Computed values

tetragonal LaBiOSe2 [P4/nmm]
functional: HSE06
calculated bandgap energy: 1.02 eV

monoclinic K2LiCoF6 [C2/m]
functional: r²SCAN+U
atomic volume: 13.0 Å3/atom

trigonal YNi2O6 [P-31m]
functional: r²SCAN
atomic volume: 10.8 Å3/atom

monoclinic Fe3VO6 [C2/c]
functional: r²SCAN+U
atomic volume: 10.9 Å3/atom